Compound; Space group; Case; Functional; Result; measured
tetragonal ZrTi2GeO8; I-4, tetragonal; -; MACE-MPA-0 (machine-learned potential); lowest optical phonon at the zone centre (negative if imaginary) 91.22 cm⁻¹; -
tetragonal Ir2PtNiAl2; P4mm, tetragonal; -; HSEsol; lowest optical phonon at the zone centre (negative if imaginary) 91.85 cm⁻¹; -
tetragonal CaMgZn2Al; I-4m2, tetragonal; ε_biax = +0.75% in the (001) plane; DFT-PBEsol; lowest optical phonon at the zone centre (negative if imaginary) 101.5 cm⁻¹; -
tetragonal Pb2BiNbO6; P4/mmm, tetragonal; -; DFT-PBEsol; lowest optical phonon at the zone centre (negative if imaginary) -217.2 cm⁻¹; -
orthorhombic Ga2SSe2; Imm2, orthorhombic; -; DFT-r2SCAN; "lowest optical phonon at the zone centre (negative if imaginary) 83.54 cm⁻¹; mean lattice thermal conductivity at 300 K 10.15 W/(m K); mean lattice thermal conductivity at 300 K with a single isotope of each element 10.46 W/(m K)"; -
tetragonal CaAuMnSi2; I-4m2, tetragonal; -; DFT-HSE06; lowest optical phonon at the zone centre (negative if imaginary) 95.37 cm⁻¹; -
orthorhombic Zn3CdO4; Pmmm, orthorhombic; -; MACE-MPA-0 (machine-learned potential); lowest optical phonon at the zone centre (negative if imaginary) -133.7 cm⁻¹; -
rhombohedral NiRhAl2; R3m, rhombohedral; -; PET-OMat-S (machine-learned potential); lowest optical phonon at the zone centre (negative if imaginary) 82.91 cm⁻¹; -
orthorhombic MgHg2Te3; Imm2, orthorhombic; -; DFT-r2SCAN; lowest optical phonon at the zone centre (negative if imaginary) 21.34 cm⁻¹; -
rhombohedral SnGe3Si6; R3m, rhombohedral; ε_biax = +2.4% in the (0001) plane; DFT-PBEsol; lowest optical phonon at the zone centre (negative if imaginary) 47.09 cm⁻¹; -
Co2FeSi; Fm-3m; -3.6% uniaxial strain along [001], other dimensions held; DFT-HSE06; lowest optical phonon at the zone centre (negative if imaginary) 270.6 cm⁻¹; -
cubic diamond (C); -; [001]–[110] shear strain: +1.12%; DFT-PBEsol; "lowest optical phonon at the zone centre (negative if imaginary) 1292 cm⁻¹; mean electronic relative permittivity 5.875; long-wavelength refractive index (mean over directions) 2.424"; unstrained C (diamond, Fd-3m): electronic permittivity 5.7 (square of refractive index), refractive index 2.4 (optical)
Pt2Mo-type VNi2; -; ε_biax = -0.8% in the (010) plane; MACE-MPA-0 (machine-learned potential); lowest optical phonon at the zone centre (negative if imaginary) 147.4 cm⁻¹; -
orthorhombic NbVFe; Imma, orthorhombic; -; DFT-r2SCAN; lowest optical phonon at the zone centre (negative if imaginary) 102.0 cm⁻¹; -
Cu2Se; P43212; -; DFT-r2SCAN; lowest optical phonon at the zone centre (negative if imaginary) 44.45 cm⁻¹; -
monoclinic GeSi7; Cm, monoclinic; -; DFT-r2SCAN; lowest optical phonon at the zone centre (negative if imaginary) 102.1 cm⁻¹; -